Computed values

crystal & space group & theory & result \\
\hline
Ba3Pt8Cu & R3m & DFT (r2SCAN) & mean Bader basin volume (Ba) 21.3 Å³; mean Bader basin volume (Pt) 20.5 Å³; mean Bader basin volume (Cu) 15.4 Å³ \\
HfSeS & No. 11 & r2SCAN+rVV10 & mean Bader basin volume (Hf) 12.5 Å³; mean Bader basin volume (Se) 31.0 Å³; mean Bader basin volume (S) 28.4 Å³ \\
Y3AgZn3 & No. 12 & DFT (r2SCAN) & mean Bader basin volume (Y) 18.6 Å³; mean Bader basin volume (Ag) 25.0 Å³; mean Bader basin volume (Zn) 25.7 Å³ \\
Sr2ZnIn & No. 123 & DFT (r2SCAN) & mean Bader basin volume (Sr) 22.1 Å³; mean Bader basin volume (Zn) 37.0 Å³; mean Bader basin volume (In) 45.6 Å³ \\
VAu8Al2 & No. 8 & DFT (r2SCAN) & mean Bader basin volume (V) 11.3 Å³; mean Bader basin volume (Au) 20.9 Å³; mean Bader basin volume (Al) 6.2 Å³ \\
ZrTa2AlC2 & No. 194 & DFT (r2SCAN) & mean Bader basin volume (Zr) 11.3 Å³; mean Bader basin volume (Ta) 15.3 Å³; mean Bader basin volume (Al) 17.1 Å³; mean Bader basin volume (C) 12.3 Å³ \\
Zr3C2O & C2/m & DFT (r2SCAN) & mean Bader basin volume (Zr) 11.9 Å³; mean Bader basin volume (C) 14.4 Å³; mean Bader basin volume (O) 12.3 Å³ \\
Bi6ScNb3O18 & No. 1 & DFT (r2SCAN) & mean Bader basin volume (Bi) 18.6 Å³; mean Bader basin volume (Sc) 8.6 Å³; mean Bader basin volume (Nb) 9.3 Å³; mean Bader basin volume (O) 13.5 Å³ \\
Sc6Te3SeS2 & C2/m & DFT (r2SCAN) & mean Bader basin volume (Sc) 11.8 Å³; mean Bader basin volume (Te) 36.3 Å³; mean Bader basin volume (Se) 29.4 Å³; mean Bader basin volume (S) 26.2 Å³ \\
MoPd3Cu2 & No. 123 & DFT (r2SCAN) & mean Bader basin volume (Mo) 13.8 Å³; mean Bader basin volume (Pd) 15.6 Å³; mean Bader basin volume (Cu) 11.2 Å³ \\
LaCoB & P4/nmm & r2SCAN+rVV10 & mean Bader basin volume (La) 29.4 Å³; mean Bader basin volume (Co) 11.0 Å³; mean Bader basin volume (B) 12.9 Å³ \\
La2ZnSnS5 & No. 36 & DFT (r2SCAN) & mean Bader basin volume (La) 21.1 Å³; mean Bader basin volume (Zn) 12.7 Å³; mean Bader basin volume (Sn) 20.5 Å³; mean Bader basin volume (S) 26.6 Å³ \\
AgBi6O4(PO4)4 & No. 2 & DFT (r2SCAN) & mean Bader basin volume (Ag) 15.5 Å³; mean Bader basin volume (Bi) 18.6 Å³; mean Bader basin volume (P) 2.8 Å³; mean Bader basin volume (O) 14.1 Å³ \\
Y2MgAg3 & No. 164 & DFT (r2SCAN) & mean Bader basin volume (Y) 16.5 Å³; mean Bader basin volume (Mg) 7.7 Å³; mean Bader basin volume (Ag) 30.7 Å³ \\
CaVAsO6 & No. 163 & DFT (r2SCAN) & mean Bader basin volume (Ca) 12.2 Å³; mean Bader basin volume (V) 6.2 Å³; mean Bader basin volume (As) 5.8 Å³; mean Bader basin volume (O) 13.5 Å³ \\
Ba8Ca2Mg & No. 12 & DFT (r2SCAN) & mean Bader basin volume (Ba) 52.7 Å³; mean Bader basin volume (Ca) 71.0 Å³; mean Bader basin volume (Mg) 66.2 Å³ \\
MgFeGe2O6 & No. 15 & r2SCAN+U & mean Bader basin volume (Mg) 4.8 Å³; mean Bader basin volume (Fe) 9.3 Å³; mean Bader basin volume (Ge) 7.8 Å³; mean Bader basin volume (O) 13.6 Å³ \\
AgFe2Cl6 & No. 5 & r2SCAN+U+rVV10 & mean Bader basin volume (Ag) 18.8 Å³; mean Bader basin volume (Fe) 12.6 Å³; mean Bader basin volume (Cl) 30.3 Å³ \\
RhCuZnGa & Pmmm & DFT (r2SCAN) & mean Bader basin volume (Rh) 16.7 Å³; mean Bader basin volume (Cu) 12.2 Å³; mean Bader basin volume (Zn) 11.3 Å³; mean Bader basin volume (Ga) 12.3 Å³ \\
LaMg5Rh2 & Immm & DFT (r2SCAN) & mean Bader basin volume (La) 24.8 Å³; mean Bader basin volume (Mg) 9.8 Å³; mean Bader basin volume (Rh) 47.6 Å³ \\
Y2Ti4Si3N3 & No. 15 & DFT (r2SCAN) & mean Bader basin volume (Y) 14.2 Å³; mean Bader basin volume (Ti) 9.5 Å³; mean Bader basin volume (Si) 21.1 Å³; mean Bader basin volume (N) 12.2 Å³ \\
LaY3Ga2 & No. 26 & DFT (r2SCAN) & mean Bader basin volume (La) 28.0 Å³; mean Bader basin volume (Y) 20.9 Å³; mean Bader basin volume (Ga) 38.7 Å³ \\
Cr2NiRh & No. 123 & DFT (r2SCAN) & mean Bader basin volume (Cr) 10.5 Å³; mean Bader basin volume (Ni) 12.6 Å³; mean Bader basin volume (Rh) 16.8 Å³ \\
BaCaSn & No. 129 & DFT (r2SCAN) & mean Bader basin volume (Ba) 35.1 Å³; mean Bader basin volume (Ca) 16.9 Å³; mean Bader basin volume (Sn) 64.9 Å³ \\